According to r2SCAN+rVV10 on rescaled rev-vdW-DF2 geometries, atomic boron adsorbed on the aluminum-terminated (100) surface of RuAl (B coverage 1.4 atoms/nm², lowest-energy site) (remark: the same calculation in rev-vdW-DF2 missed its lab check on pure metals) has a ΔE_B = E(B*) + (3/2) E(H₂, gas) − E(*) − E(BH₃, gas) of 0.76 eV.

According to RPBE-D3(0) on r2SCAN+rVV10 geometries, one N2 molecule on free-standing graphene with a divacancy whose 4 rim atoms are replaced by O (remark: r2SCAN+rVV10 missed its lab check on the few such cases measured) has an energy of the physisorbed state relative to the separated adsorbate and surface of -0.123 eV.

According to ωB97M-V//r2SCAN+rVV10, TMA/GaP(110) (clean surface) (adsorbed as the whole molecule, 0.80 per square nanometre) (remark: the same calculation in r2SCAN+rVV10 missed its lab check) has an adsorption energy relative to half a TMA dimer in the gas phase of -0.89 eV.

At the vdW-DF2 level, TMA/Ni(111) (clean surface) (adsorbed as the whole molecule, 1.20 per square nanometre) (remark: the same calculation in r2SCAN+rVV10 missed its lab check; at best metastable, as a reacted form is lower in r2SCAN+rVV10) shows an adsorption energy relative to half a TMA dimer in the gas phase of -0.35 eV.